First-principles data

A nanosheet of hexagonal Ni2AsSe2 [P6_3/mmc, No. 194] (4-layer) was studied in PBEsol+DMFT, where its largest lasting moment of a d shell in the paramagnet equals 0.074 μB, its largest instantaneous moment of a d shell equals 1.043 μB and its mass enhancement of the quasiparticles equals 1.175.
Within PBEsol+DMFT, the cubic K2MnH6 (110) surface [Fm-3m, No. 225] (film thickness 5.7 Å) is found to have a largest lasting moment of a d shell in the paramagnet of 3.271 μB and a largest instantaneous moment of a d shell of 3.431 μB.
A15 V3Ni was studied in PBEsol+DMFT, where its largest lasting moment of a d shell in the paramagnet equals 0.294 μB, its largest instantaneous moment of a d shell equals 1.905 μB and its mass enhancement of the quasiparticles equals 1.376.
tetragonal MnPt7 [I4/mmm, No. 139] was studied in PBEsol+DMFT, where its largest lasting moment of a d shell in the paramagnet equals 4.192 μB and its largest instantaneous moment of a d shell equals 4.269 μB.
Within PBEsol+DMFT, a neutral Co-on-Ge antisite (next to 3 Co, 2 Ge and 6 Pd) in hexagonal PdCoGe [P-62m, No. 189] (27-atom host supercell) (remark: not the ground state) is found to have a largest lasting moment of a d shell in the paramagnet of 1.563 μB and a largest instantaneous moment of a d shell of 1.852 μB.
Within PBEsol+DMFT, a neutral Co vacancy in CaCoNiGe2 [I-4m2] (25-atom cell) is found to have a largest lasting moment of a d shell in the paramagnet of 0.319 μB and a largest instantaneous moment of a d shell of 1.423 μB.
Within PBEsol+DMFT, Cu at the Co position in cubic Mn7Co [Fm-3m, No. 225] (on 1 of 4 sublattice sites) is found to have a largest lasting moment of a d shell in the paramagnet of 0.725 μB and a largest instantaneous moment of a d shell of 2.147 μB.
Within PBEsol+DMFT, tetragonal RhNi3 [I4/mmm, No. 139] is found to have a largest lasting moment of a d shell in the paramagnet of 0.252 μB, a largest instantaneous moment of a d shell of 1.233 μB and a mass enhancement of the quasiparticles of 1.776.
Within PBEsol+DMFT, a (0001)-oriented film of Ti6Al2O (slab thickness of about 9 Å, surface indexed in the ordered cell) is found to have a largest lasting moment of a d shell in the paramagnet of 0.460 μB, a largest instantaneous moment of a d shell of 1.700 μB and a mass enhancement of the quasiparticles of 1.369.
Sc substituting for Nb in 2H-NbS2 [P63/mmc] (25% Sc) was studied in PBEsol+DMFT, where its largest lasting moment of a d shell in the paramagnet equals 0.283 μB and its largest instantaneous moment of a d shell equals 1.696 μB.
Within PBEsol+DMFT, orthorhombic Ti4SiC2S [Amm2, No. 38] is found to have a largest lasting moment of a d shell in the paramagnet of 0.069 μB, a largest instantaneous moment of a d shell of 1.560 μB and a mass enhancement of the quasiparticles of 1.103.
rhombohedral CrNbCN [R3m, No. 160] was studied in PBEsol+DMFT, where its largest lasting moment of a d shell in the paramagnet equals 1.650 μB and its largest instantaneous moment of a d shell equals 2.406 μB.
Within PBEsol+DMFT, Na at the Mg position in tetragonal MgV2O4 [I4_1/amd, No. 141] (on 1 of 4 sublattice sites) (remark: not the ground state) is found to have a largest lasting moment of a d shell in the paramagnet of 1.891 μB and a largest instantaneous moment of a d shell of 2.135 μB.
Sr substituting for Mg in CaMgRuH6 [F-43m] (1 in 8) was studied in PBEsol+DMFT, where its largest lasting moment of a d shell in the paramagnet equals 0.030 μB and its largest instantaneous moment of a d shell equals 1.205 μB.
Within PBEsol+DMFT, NbIr3 [Pm-3m] is found to have a largest lasting moment of a d shell in the paramagnet of 0.000 μB and a largest instantaneous moment of a d shell of 1.690 μB.
cubic TaCo2Al [Fm-3m, No. 225] was studied in PBEsol+DMFT, where its largest lasting moment of a d shell in the paramagnet equals 0.475 μB and its largest instantaneous moment of a d shell equals 1.449 μB.
orthorhombic FeSn2 [Fmmm, No. 69] was studied in PBEsol+DMFT, where its largest lasting moment of a d shell in the paramagnet equals 1.419 μB and its largest instantaneous moment of a d shell equals 2.135 μB.
Within PBEsol+DMFT, triclinic MnCrFe4Pt2Pd4 [P-1, No. 2] is found to have a largest lasting moment of a d shell in the paramagnet of 3.886 μB and a largest instantaneous moment of a d shell of 4.013 μB.
Within PBEsol+DMFT, the tetragonal Sc2CoIn (110) surface [P4/mmm, No. 123] (film thickness 6.7 Å) is found to have a largest lasting moment of a d shell in the paramagnet of 0.557 μB, a largest instantaneous moment of a d shell of 1.543 μB and a mass enhancement of the quasiparticles of 1.242.
Within PBEsol+DMFT, the monoclinic WMo2Al8 (100) surface [C2/m, No. 12] (film thickness 13.5 Å) is found to have a largest lasting moment of a d shell in the paramagnet of 0.516 μB, a largest instantaneous moment of a d shell of 1.801 μB and a mass enhancement of the quasiparticles of 1.222.
Within PBEsol+DMFT, trigonal Ba3Ta2CrO9 [P-3m1, No. 164] is found to have a largest lasting moment of a d shell in the paramagnet of 2.782 μB and a largest instantaneous moment of a d shell of 2.939 μB.
Ni substituting for Cu in RhPtCuAl [F-43m] (1 in 8) was studied in PBEsol+DMFT, where its largest lasting moment of a d shell in the paramagnet equals 0.679 μB and its largest instantaneous moment of a d shell equals 1.131 μB.
Cr4SnS8 [F-43m] was studied in PBEsol+DMFT, where its largest lasting moment of a d shell in the paramagnet equals 3.066 μB and its largest instantaneous moment of a d shell equals 3.300 μB.
Within PBEsol+DMFT, the (100) surface of ZrMn2B2 [I4/mmm] (6.7 Å film) is found to have a largest lasting moment of a d shell in the paramagnet of 3.326 μB and a largest instantaneous moment of a d shell of 3.523 μB.